First-principles data

tetragonal (P42/nmc) HfO₂:Sc with Sc at a cation-site fraction of 6.25% and compensating V_O at an O-site fraction of 1.56%, coherent with the (001) plane of the polar phase at -2% biaxial strain, in its own most stable orientation, one SQS supercell (Hf₃₀Sc₂O₆₃)
functional: HSE06 on r²SCAN+rVV10 geometries
remark: not checked against measurements
highest occupied electronic level measured from that of the polar Pca2_1 film, with energies lined up at the anions: -0.10 eV
conduction band edge relative to that of the polar Pca21 film, with levels aligned at the anions: 0.69 eV

COOH adsorbed on Rh(111) precovered with 1.3 acac per nm², 1.57 nm² cell, acac: acetylacetonate
functional: optB88-vdW//rev-vdW-DF2
remark: the same calculation in rev-vdW-DF2 missed its lab check on clean surfaces
formation energy referenced to gas-phase H₂O, CH₄ and H₂: 0.84 eV

Rh atom inserted into amorphous SrTiO₃, net charge +2, Fermi energy at midgap, cell average over ground-state sites
functional: r²SCAN+rVV10 on r²SCAN geometries
remark: not checked against measurements; a learned potential made the glass
solution energy with respect to elemental bulk Rh: 1.54 eV
solution energy referenced to the isolated Rh atom: -4.25 eV

V_As defect in the vicinity of the interface between Al₂O₃ and the In-terminated (001) surface of InAs, 2.0 Å into the InAs from interface 1, the upper cation-terminated (001) face of InAs against Al2O3, at a site bonded to 4 In, Fermi level at the VBM of InAs, against grey As
functional: HSE06
remark: one site in one model; includes a wider rearrangement of the stack; not converged with the cell's size; not checked against measurements
formation energy for a defect charge of -3: 5.88 eV

an extra Y atom in hydrogenated amorphous silicon, with 10% H, charge +1, mean over cells
functional: r2SCAN
remark: a learned potential made the glass
initial-state total magnetic moment for migration: 0.0 μ_B
first-neighbor distance of Y at the starting point of the migration path: 2.59 Å
network deformation energy of the glass in the initial configuration of the diffusion hop: 0.87 eV

amorphous indium-zinc oxide (2:1 In:Zn), In atom (bonded to 4 O; to 5 O without the defect; 3.18 Å from the defect) at interstitial H (charge -1; as a hydroxyl; nearest metals Zn at 2.4 Å, In at 2.5 Å, Zn at 2.6 Å, In at 2.8 Å and In at 3.1 Å)
functional: r2SCAN
remark: not checked against measurements; a learned potential made the glass; metals trap two of the electrons, and in HSE06 such forms are almost never as stable as charge +1; includes a lasting rearrangement of the glass; without the cell's charged background, about 0.2 eV higher per unit of positive charge; with the core hole its sign may differ
In 1s BE shift (initial state only) vs. mean In BE of the defect-free film: -0.26 eV
initial-state In 1s core-level binding energy shift relative to the same atom in the defect-free structure: 0.13 eV

antiparallel-stacked heterobilayer of MgCl₂ atop GaS with the stacking sequence AbbA AcB, atomic planes listed from the bottom, A/B/C for anions, layers strained to share one in-plane unit cell
functional: HSE06-D3(BJ) on r²SCAN+rVV10 geometries
remark: not checked against measurements; sensitive to the layer spacing, which this method didn't relax
energy difference from the AbbA BaC stacking order: 65.99 meV per unit cell

CH3N(CH3)CH2CH2N adsorbed on Co/Si-terminated CoSi2(110)
functional: rev-vdW-DF2
Bader charge on the adsorbate (net): -1.37 e
change in work function due to adsorption of one adsorbate per 1.21 nm²: -1.05 eV
top harmonic vibrational frequency of the adsorbed species: 3037 cm⁻¹

gaseous Pt(C2H4)(CO)3, name: tricarbonyl(ethylene)platinum
functional: binary-encounter-Bethe (BEB) theory on G0W0 levels//ωB97X-D3(BJ)
remark: not checked against measurements
rate coefficient for ionization by electron impact (Maxwell–Boltzmann distribution, k_BT_e = 2 eV): 7.8e-16 m³/s
rate coefficient for ionization by electron impact (Maxwell–Boltzmann distribution, k_BT_e = 3 eV): 5.2e-15 m³/s
rate coefficient for ionization by electron impact (Maxwell–Boltzmann distribution, k_BT_e = 5 eV): 2.9e-14 m³/s
rate coefficient for ionization by electron impact (Maxwell–Boltzmann distribution, k_BT_e = 10 eV): 1.5e-13 m³/s

one Ti atom on free-standing pristine monolayer 1H-WSe2, at 2% biaxial tension, where it lands
functional: r²SCAN+rVV10
Bader charge of Ti: 0.97 e
Hirshfeld magnetic moment of Ti: 2.40 μ_B
total magnetization: 4 μ_B
r_min(Ti–Se): 2.51 Å
r_min(Ti–W): 3.16 Å

elementary step WCl₆* → WCl₅* + Cl* on Si-terminated WSi₂(112) (tetragonal phase) at an initial Cl* coverage of 6.4 nm⁻², surface cell area 1.24 nm²
functional: RPBE//rev-vdW-DF2
remark: the layer has a lower arrangement that the search missed; the barrier may be too high, as the path starts above the reactants' lowest state; the surface itself rearranges; the layer rearranges into a higher form than its reference, and a lower one may exist; may include a further rebuilding of the surface; it binds differently on the clean surface
transition-state destabilisation relative to the clean surface, both energies referenced to the gas (positive = less stable): 2.73 eV

Mo–O bond cleavage in MoO₂(OH)-OMoO₂OH (a cluster model of MoO₃) by F⁻ in aqueous solution, explicit solvation by 3 further H2O, 1 mol dm⁻³ etchant, mechanism in which the metal first coordinates the new ligand
functional: ωB97M-V/C-PCM//B3LYP-D4
remark: this method missed its lab check; the change with temperature is unreliable; the metal has fewer neighbors than in many solids, so may react far more easily than its film; the metal may hold too few waters; ωB97M-V's barriers on metals are below measured ones; forms with a further bridge, which can be much lower, were left out
log10 of the Eyring rate constant per bond (s⁻¹) at 80 °C and 1 M etchant: 6.9

gas-phase reaction MoO(OH)₂Cl₂ + H₂O → MoO(OH)₃Cl + HCl
functional: PW6B95-D3(BJ)//ωB97X-D3(BJ)
remark: the same calculation in ωB97M-V missed its lab check on transition metals' reaction enthalpies
enthalpy change from reactants to products at 298 K: 21.3 kJ mol⁻¹

Si(110) with an overlayer of SiO₂, Si atom (bonded to 4 Si at 2.34 to 2.35 Å; 2.6 Å from the defect's centre; 8.7 Å into the Si from the interface) at interstitial H (charge -1; 8.4 Å into the Si from the interface) in a stack
functional: HSE06
remark: one small model of the interface
IAO-derived net atomic charge q(Si) in the ground state: -0.01 e

rs-ZnO with 4.17 cation% Na and 4.17 cation% Ga, zero external stress, random alloy modelled by one Zn₄₄Na₂Ga₂O₄₈ SQS
functional: r²SCAN+rVV10
unit-cell volume per cation site: 19.32 Å³

the reaction HfCp2Cl2* → Hf(cyclo[CCHCHCHCH])CpCl2* + H* on Si-terminated HfSi(210) (axes b < c < a)
functional: harmonic transition-state theory on rev-vdW-DF2
remark: this method missed its lab check on barriers; an adsorbate's ring lies on the surface, and has nearly left its metal
lg(k_rev/s⁻¹) at 300 °C, site-normalised, unit coverages: 6.0

cubic Mo₃Al (space group Pm3̄n, no. 223), Li(Al) defect
functional: r2SCAN
remark: not checked against measurements
solution energy of Li relative to bulk Li and bulk Al: 2.17 eV

orthorhombic Mo₂C (space group Pbcn, no. 60), Pt(Mo) defect
functional: RPBE on r²SCAN geometries
remark: not checked against measurements
solution energy of Pt relative to bulk Pt and bulk Mo: 1.56 eV

wurtzite-type AlN with calcium substituted on 8.33% and zirconium on 8.33% of the cation sites, (0001) epitaxial film, +1% biaxial strain, alloy modeled by one Al₄₀Ca₄Zr₄N₄₈ SQS
functional: r²SCAN+rVV10
mean bond length around Zr: 2.077 Å

amorphous phase of In-Ga-Zn-O with 1:1:2 cation stoichiometry, O atom (bonded to 1 Ga and 2 Zn; 2.93 Å from the defect) at an O vacancy (charge 0; the missing O was bonded to 1 Ga and 2 Zn; nearest metals Zn at 1.6 Å, Ga at 1.6 Å, Zn at 2.1 Å, Zn at 3.3 Å and Ga at 3.3 Å)
functional: r2SCAN
remark: not checked against measurements; a learned potential made the glass; includes a lasting rearrangement of the glass; with the core hole its sign may differ
O 1s BE shift (initial state only) vs. mean O BE of the defect-free film: -0.38 eV
initial-state O 1s core-level binding energy shift relative to the same atom in the defect-free structure: -0.08 eV

amorphous Al2O3 on amorphous InGa3Zn2O8, O atom (bonded to 2 Ga at 1.85 to 1.89 Å and 1 Zn at 2.05 Å; 4.7 Å from the defect's centre; 1.0 Å into the amorphous InGa3Zn2O8 from the interface) at N on O's site with added H (charge 0; 1.0 Å into the amorphous InGa3Zn2O8 from the interface) in a stack
functional: r²SCAN ΔSCF on HSE06 geometries
remark: atoms' shifts narrowly missed their lab check; one small model of the interface
core-level shift (CLS) of O 1s from its mean binding energy inside the pristine (defect-free) amorphous InGa₃Zn₂O₈: -0.17 eV

amorphous gallium-zinc oxide (1:1 Ga:Zn), O atom (bonded to 2 Ga and 1 Zn; 3.18 Å from the defect) at an O vacancy holding one H (charge -1; as H on metal; the missing O was bonded to 2 Ga and 1 Zn; nearest metals Zn at 1.7 Å, Ga at 1.7 Å, Ga at 2.1 Å, Zn at 3.4 Å and Ga at 3.5 Å)
functional: r2SCAN
remark: such values missed their lab check; a learned potential made the glass; metals trap two of the electrons
oxygen-17 quadrupolar coupling C_Q: 3.23 MHz
asymmetry parameter η of the electric field gradient tensor: 0.61

surface dissociation step SiClCH₃* + * → SiCH₃* + Cl* on Si/Ti-terminated Ti₅Si₃(0001)
functional: rev-vdW-DF2
remark: the program warned about an electronic state; the barrier may be too low, as DFT didn't follow the whole path; the saddle is mainly another motion than the bond's breaking
Si-Cl bond length in the transition state (breaking bond): 3.06 Å
ν‡ (magnitude of the imaginary frequency, fixed slab): 37 cm⁻¹
q_ads(TS), net Bader charge: -1.02 e
zero-point energy contribution to the forward activation barrier: -0.01 eV

bilayer of a-SiO₂ on top of a-InGaZnO₄, O atom (bonded to 1 H at 0.97 Å, 1 Ga at 1.86 Å and 1 In at 2.35 Å; bonded to the added H; 6.3 Å into the amorphous InGaZnO4 from the interface) at C on O's site with added H (charge +5; 5.2 Å into the amorphous InGaZnO4 from the interface) in a stack
functional: r²SCAN ΔSCF on HSE06 geometries
remark: atoms' shifts narrowly missed their lab check; one small model of the interface; includes a wider rearrangement of the stack; an unsure alignment; atoms move off their sites
change in the same atom's O 1s binding energy on introducing the defect: 1.50 eV